r²SCAN+rVV10 run on Cu(111) with an adatom, reaction CuCl(CNCH3)* → CuCl(CNCH3)(g) at the added Cu atom (originally bonded to 3 Cu), 1.37 nm² supercell (remark: not checked against measurements) finished: desorption energy of the etch product = 1.84 eV
HSE06-D3(BJ)//r²SCAN+rVV10 run on bare (110) surface of rutile TiO2, reaction Ti(HCOO)4* + 4 H* (on O) → Ti vacancy holding 4 H + Ti(HCOO)4(g) at a top Ti atom (originally bonded to 5 O), 1.15 nm² supercell (remark: not checked against measurements; a state may be metastable; sensitive to the slab's thickness) finished: desorption energy of the etch product = 3.76 eV
HSE06-D3(BJ)//r²SCAN+rVV10 run on β-ZrF4(100), reaction Zr(OiPr)3* + F* → Zr vacancy + ZrF(OiPr)3(g) at a top Zr atom (originally bonded to 6 F), 1.54 nm² cell (remark: not checked against measurements; a state may be metastable) finished: desorption energy of the etch product = 3.60 eV
rev-vdW-DF2//r²SCAN+rVV10 run on (010) surface of YF3, reaction Y(acac)2* + F* → Y vacancy + YF(acac)2(g) at a top Y atom (originally bonded to 8 F), 1.66 nm² supercell (remark: not checked against measurements; a state may be metastable) finished: desorption energy of the etch product = 4.35 eV
rev-vdW-DF2//r²SCAN+rVV10 run on (100) surface of HfF4, reaction Hf(TMEDA)* + 4 F* → Hf vacancy + HfF4(TMEDA)(g) (TMEDA = tetramethylethylenediamine) at a top Hf atom (originally bonded to 6 F), 1.52 nm² supercell (remark: not checked against measurements) finished: desorption energy of the etch product = 2.32 eV
r²SCAN+rVV10 run on fluorinated α-Al2O3(0001) with 15.3 F/nm², reaction Al(acnac)2* + F* → Al vacancy + AlF(acnac)2(g) (acnac = 4-iminopent-2-en-2-olate) at a top Al atom (originally bonded to 3 O and 3 F), 1.37 nm² supercell (remark: not checked against measurements; a state may be metastable; crowded by its periodic images) finished: desorption energy of the etch product = 2.30 eV
ωB97M-V//r²SCAN+rVV10 run on chlorinated monoclinic HfO2(-111), with 9.2 Cl per nm², reaction Hf(py)2* + 4 Cl* → Hf vacancy + HfCl4(py)2(g) (py = pyridine) at a top Hf atom (originally bonded to 4 O and 3 Cl), 1.31 nm² cell (remark: not checked against measurements; a state may be metastable; crowded by its periodic images; includes the strain of a crowded layer; may include a rearrangement of the surface) finished: desorption energy of the etch product = 2.16 eV
HSE06-D3(BJ)//r²SCAN+rVV10 run on (0001) surface of LaF3, reaction LaH* + 2 F* → La vacancy + LaHF2(g) at a top La atom (originally bonded to 9 F), 1.33 nm² supercell (remark: not checked against measurements) finished: desorption energy of the etch product = 6.20 eV
RPBE//r²SCAN+rVV10 run on fluorinated m-HfO2(-111), F areal density 18.3 × 10¹⁴ cm⁻², reaction Hf(C2H5)3* + F* → Hf vacancy + HfF(C2H5)3(g) at a top Hf atom (originally bonded to already come out onto the surface, 6.3 Å from its site, and has 6 F), rebuilt surface geometry, in-plane cell area 1.31 nm² (remark: not checked against measurements; the surface has many rebuilt forms, and lower ones may exist; the surface is metastable, as it has a lower form) finished: desorption energy of the etch product = 0.50 eV
RPBE//r²SCAN+rVV10 run on GaF3(01-12) at its fivefold site, reaction Ga(NMe2)* + 2 F* → Ga vacancy + GaF2(NMe2)(g) at a top Ga atom (originally bonded to 5 F), 2.01 nm² cell (remark: not checked against measurements; a state may be metastable; a structure isn't fully relaxed; its electronic state is in doubt) finished: desorption energy of the etch product = 0.78 eV
rev-vdW-DF2//r²SCAN+rVV10 run on MgF2(110), reaction MgBr* + F* → Mg vacancy + MgFBr(g) at a top Mg atom (originally bonded to 5 F), 1.58 nm² cell (remark: not checked against measurements; a state may be metastable) finished: desorption energy of the etch product = 4.16 eV
HSE06-D3(BJ)//r²SCAN+rVV10 run on (100) surface of HfF4, reaction Hf(acac)2* + 2 F* → Hf vacancy + HfF2(acac)2(g) at a top Hf atom (originally bonded to 6 F), 1.52 nm² supercell (remark: not checked against measurements; a state may be metastable) finished: desorption energy of the etch product = 4.04 eV
rev-vdW-DF2//r²SCAN+rVV10 run on (110) surface of ZnF2, reaction Zn(py)* + 2 F* → Zn vacancy + ZnF2(py)(g) (py = pyridine) at a top Zn atom (originally bonded to 5 F), 1.65 nm² supercell (remark: not checked against measurements) finished: desorption energy of the etch product = 3.61 eV
HSE06-D3(BJ)//r²SCAN+rVV10 run on pristine NiO(100) surface, reaction Ni(acnac)2* + 2 H* (on O) → Ni vacancy holding 2 H + Ni(acnac)2(g) (acnac = 4-iminopent-2-en-2-olate) at a top Ni atom (originally bonded to 5 O), 1.38 nm² supercell (remark: not checked against measurements) finished: desorption energy of the etch product = 2.80 eV
r²SCAN+rVV10 run on Ru(0001) with an adatom, reaction RuCl2(PMe3)2* → RuCl2(PMe3)2(g) at the added Ru atom (originally bonded to 3 Ru), 1.57 nm² supercell (remark: not checked against measurements; a state may be metastable; its electronic state is in doubt) finished: desorption energy of the etch product = 3.99 eV
rev-vdW-DF2//r²SCAN+rVV10 run on Co(0001) with an adatom, reaction CoCl2(CO)2* → CoCl2(CO)2(g) at the added Co atom (originally bonded to 3 Co), 1.31 nm² cell (remark: not checked against measurements; a state may be metastable; another spin state is close in energy) finished: desorption energy of the etch product = 3.82 eV
r²SCAN+rVV10 run on F-terminated wurtzite ZnO(10-10) with 11.9 F/nm², reaction Zn(THF)2* + 2 F* → Zn vacancy + ZnF2(THF)2(g) at a top Zn atom (originally bonded to 4 F and 1 O), 1.34 nm² supercell (remark: not checked against measurements; the surface is metastable, as it has a lower form) finished: desorption energy of the etch product = 3.37 eV
r²SCAN+rVV10 run on bare beta-Ga2O3(010), reaction GaCl3(CO)2* + 3 H* (on O) → Ga vacancy holding 3 H + GaCl3(CO)2(g) at a top Ga atom (originally bonded to 3 O), 1.37 nm² supercell (remark: not checked against measurements; a state may be metastable; the surface is metastable, as it has a lower form) finished: desorption energy of the etch product = 2.95 eV
ωB97M-V//r²SCAN+rVV10 run on (01-12) surface of InF3, reaction In(acac)* + 2 F* → In vacancy + InF2(acac)(g) at a top In atom (originally bonded to 6 F), 1.17 nm² supercell (remark: not checked against measurements) finished: desorption energy of the etch product = 4.37 eV
RPBE//r²SCAN+rVV10 run on amorphous AlF3, reaction AlH3* → Al vacancy + AlH3(g) at a top Al atom (originally bonded to 5 F), 1.39 nm² supercell (remark: not checked against measurements; a state may be metastable; one site of one small amorphous model) finished: desorption energy of the etch product = 2.02 eV
HSE06-D3(BJ)//r²SCAN+rVV10 run on amorphous AlOF, reaction Al(PMe3)2* + 3 F* → Al vacancy + AlF3(PMe3)2(g) at a top Al atom (originally bonded to 4 F and 2 O), rebuilt surface geometry, in-plane cell area 1.39 nm² (remark: not checked against measurements; a state may be metastable; one site of one small amorphous model) finished: desorption energy of the etch product = 3.89 eV
ωB97M-V//r²SCAN+rVV10 run on CoCl2(10-14), reaction Co(CO)* + 2 Cl* → Co vacancy + CoCl2(CO)(g) at a top Co atom (originally bonded to 5 Cl), 1.49 nm² cell (remark: not checked against measurements; another spin state is close in energy) finished: desorption energy of the etch product = 3.63 eV
RPBE//r²SCAN+rVV10 run on surface-fluorinated rutile-type SnO2(110) with an areal F density of 9.3 nm⁻², reaction Sn(hfac)* + 3 F* → Sn vacancy + SnF3(hfac)(g) at a top Sn atom (originally bonded to 5 O and 1 F), 1.29 nm² supercell (remark: not checked against measurements; sensitive to the slab's thickness) finished: desorption energy of the etch product = 1.36 eV
r²SCAN+rVV10 run on (10-10) surface of LaCl3, reaction La(CO)2* + 3 Cl* → La vacancy + LaCl3(CO)2(g) at a top La atom (originally bonded to 8 Cl), 1.96 nm² supercell (remark: not checked against measurements; a state may be metastable) finished: desorption energy of the etch product = 4.60 eV